Compound	Symmetry	Theory	Remark	Magnetic moment [μ_B/atom]
tetragonal Ga2Mg6La	P4/mmm, no. 123	r2SCAN meta-GGA	-	0.0
monoclinic MgAg2GeO4	Pc, no. 7	HSE06 hybrid DFT	-	0.0
Ba3SrTa2O9	P-3m1	r2SCAN meta-GGA	-	0.0
tetragonal Zn4Pt2Sr	P4_2/mnm, no. 136	r2SCAN meta-GGA	-	0.0
monoclinic Sn3O4	P2_1/c, no. 14	r2SCAN+rVV10	-	0.0
monoclinic KHoC2O6	C2/c, no. 15	r2SCAN meta-GGA	4f moments left out	0.0
hexagonal NbB2	-	DFT-LDA	-	0.0
tetragonal Pd4CaAs2	P4_2/mnm, no. 136	r2SCAN meta-GGA	-	0.0
hexagonal ordered TbTe0.5S0.5	P6_3/mmc, no. 194	r2SCAN meta-GGA	4f moments left out	0.0
tetragonal W3Sn4NiCu24S32	I-42m, no. 121	r2SCAN meta-GGA	-	0.0
tetragonal UBa2S6	P4_2/nmc, no. 137	r2SCAN meta-GGA	the magnetic order is undecided	0.2
monoclinic NiBiO3	P2_1/c, no. 14	r2SCAN meta-GGA	the magnetic order is undecided	0.2
schafarzikite-type ZnSb2O4	-	HSE06 hybrid DFT	-	0.0
tetragonal Au3Mg4Ge	P4/mmm, no. 123	r2SCAN meta-GGA	-	0.0
orthorhombic Mg4CuTl23Cl32	Cmmm, no. 65	HSEsol	-	0.0
tetragonal SnPd6Hf	P4/mmm, no. 123	r2SCAN meta-GGA	-	0.0
α-B	R-3m, no. 166	r2SCAN+rVV10	-	0.0
monoclinic PbTeO3	P2_1/m, no. 11	r2SCAN+rVV10	-	0.0
HgIn4Te2Se	P2/m	r2SCAN+rVV10	-	0.0
tetragonal V2TaC	P4/nmm, no. 129	r2SCAN meta-GGA	-	0.0
Ti4SnO10	P-1	r2SCAN meta-GGA	-	0.0
CrSi15(CN2)8N16	P1	r2SCAN meta-GGA	the magnetic order is undecided	0.0
tetragonal Mg4Li10O9	P4_2/nmc, no. 137	r2SCAN meta-GGA	-	0.0
monoclinic Ta16CrNi7O48	C2/m, no. 12	r2SCAN+U	the magnetic order is undecided	0.0